Simulation summary

We ran DD-r²SCAN on the complex formed by interstitial hydrogen and a strontium-on-hafnium substitution in m-HfO$_{2}$ (net spin moment: 0 μB for charge +1, 1 μB for charge 0) (remark: one charge is never the lowest (negative U); from an extrapolated curve; such barriers missed their lab check, and real ones can be far lower) and found that its classical capture barrier from the configuration-coordinate curves (electron capture at charge +1) is 0.06 eV and its Marcus capture barrier (electron capture at charge +1) is 0.16 eV.